Computed values

Q: What does r2SCAN+rVV10 give for the (001) surface of Ni3P (Cmcm) (13.1 Å film)?
A: The E_vac − E_F is 4.13 eV.

Q: What does hybrid DFT (HSE06) give for the (001) surface of TaRhP (Pnma) (14.3 Å film)?
A: The E_vac − E_F is 4.41 eV.

Task: estimate the DFT (r2SCAN) result for the (100) surface of YB (Cmcm) (5.3 Å film).
Answer: E_vac − E_F 3.70 eV

Task: estimate the DFT-PBEsol result for the (10-10) surface of WRh5 (P-62m) (16.3 Å film).
Answer: E_vac − E_F 4.64 eV

Task: estimate the DFT (r2SCAN) result for the (100) surface of PdPtGe (P4/nmm) (3.8 Å thick layer).
Answer: E_vac − E_F 4.85 eV

Q: What does DFT-PBEsol give for the (110) surface of Mg2NiAg (P4/mmm) (6.5 Å thick layer)?
A: The E_vac − E_F is 4.00 eV.

Task: estimate the DFT-PBEsol result for a slab model of the (10-10) surface of Sc3RhNi2Sn3 (~13 Å thick, indexed on the ordered crystal's axes, outermost Sc replaced by Y).
Answer: E_vac − E_F 3.42 eV

Q: What does HSE03 give for the (11-20) surface of Zr4GeC2As (P-6m2) (8.4 Å film)?
A: The E_vac − E_F is 3.49 eV.

Q: What does DFT (r2SCAN) give for the (101) surface of Ca9In4 (I4/m) (4.9 Å film)?
A: The E_vac − E_F is 2.65 eV.

Task: estimate the SOGGA result for a neutral Cl-on-Zr antisite in a sheet of ZrCl (36-atom cell) (remark: doubtful).
Answer: E_vac − E_F 4.36 eV

Task: estimate the TM result for the (001) surface of Sc5CN4 (I4/m) (9.0 Å thick layer).
Answer: E_vac − E_F 4.11 eV

Q: What does PBEsol+SOC give for a slab model of the (0001) surface of Au3Sb2 (thickness ~8 Å, Cu replacing the outermost Au atoms)?
A: The E_vac − E_F is 4.01 eV.

Q: What does DFT-PBEsol give for the (100) surface of CaTiIr2Ge (I-4m2) (4.0 Å thick layer)?
A: The E_vac − E_F is 3.58 eV.

Q: What does HISS give for the (110) surface of HfTiCu (P4/nmm) (8.6 Å thick layer)?
A: The E_vac − E_F is 4.15 eV.

Task: estimate the DFT (r2SCAN) result for the (001) surface of LaRhAl2 (Cmcm) (10.9 Å thick layer).
Answer: E_vac − E_F 3.92 eV

Task: estimate the v2-sregTM result for a (110) film of MgScRhPd (about 11 Å thick, with Ag for the outermost Mg).
Answer: E_vac − E_F 4.19 eV

Q: What does optB88-vdW give for the (100) surface of SrIrCoSi2 (I-4m2) (8.0 Å thick layer)?
A: The E_vac − E_F is 3.71 eV.

Task: estimate the DFT (LDA) result for the (100) surface of AuCu2In4 (C2/m) (3.6 Å thick layer).
Answer: E_vac − E_F 3.98 eV

Q: What does hybrid DFT (HSE06) give for the (11-20) surface of CoPtNi3 (R3m) (6.4 Å thick layer)?
A: The E_vac − E_F is 4.43 eV.

Task: estimate the hybrid DFT (HSE06) result for a slab model of the (100) surface of CuAl8 (approximately 8 Å thick, {110} in cubic notation, with titanium replacing the outermost aluminum).
Answer: E_vac − E_F 3.53 eV

Task: estimate the r2SCAN+rVV10 result for the (10-11) surface of Rh4NiSi2 (R-3m) (10.3 Å thick layer).
Answer: E_vac − E_F 4.47 eV

Task: estimate the hybrid DFT (HSE06) result for the (110) surface of Zr8N3O2 (C2/m) (11.0 Å thick layer).
Answer: E_vac − E_F 2.97 eV

Q: What does HSEsol give for a slab model of the (100) surface of NbPd (~9 Å thick, indexed on the ordered crystal's axes, outermost Nb replaced by V) (remark: doubtful)?
A: The E_vac − E_F is 4.03 eV.

Q: What does r2SCAN-L give for the (110) surface of YZn4Ga2 (Cmmm) (11.6 Å thick layer)?
A: The E_vac − E_F is 4.40 eV.